Task: estimate the PBE0-D3(BJ)/SMD//B3LYP-D4 result for the aqueous oxidation of the Si-Si bond of SiH(SiH3)(OH)-SiH3 (a cluster model of silicon) by H2SO5 (3 further explicit waters, etchant at 1 mol/L, its parts already together, multistep oxidation) (remark: this method missed its lab check; the change with temperature is unreliable).
Answer: log10 of the per-bond transition state theory rate in s⁻¹ at 80 °C with 1 M preformed etchant complex 0.0 and log10 of the per-bond transition state theory rate in s⁻¹ at 130 °C with 1 M preformed etchant complex 0.6